Simulation summary

crystal; symmetry; case; theory; lowest optical phonon at the zone centre (negative if imaginary) [cm⁻¹]
Co2FeNi; C2/m, No. 12; -; EAM (force field); 12.06
rhenium; P6_3/mmc, No. 194; +3% uniaxial deformation along [0001], cell otherwise fixed; PBEsol; 81.21
anti-CdI2-type tantalum hemicarbide; -; -; PBEsol; 129.1
AlZn; R-3m, No. 166; ε_biax = +3% in the (0001) plane, all other strains zero; PET-OMAD-S (machine-learned potential); 144.2
FeB-type TiSi; Pnma; -; r²SCAN; 173.9
CdHg4Te5; I-4m2; -; PBE; 19.38
ordered Sn0.5Si1.5GeC; P3m1, No. 156; -; PET-OMat-S (machine-learned potential); 61.53
CN3Nb2Sc2; R-3m, No. 166; -; PET-MAD-S 1.6 (machine-learned potential); 123.5
β-Sn3N4; P63/m; +2% biaxial strain in the (0001) plane; PBEsol; 56.03
ordered Ge0.25Si0.75; P3m1, No. 156; -; SevenNet-0 (machine-learned potential); 114.8
MgCdHgO3; Cmc21; -; PET-OMat-S (machine-learned potential); 22.42
yttrium niobate; P-4m2, No. 115; -; MACE-MPA-0+D3(BJ) (machine-learned potential); -165.4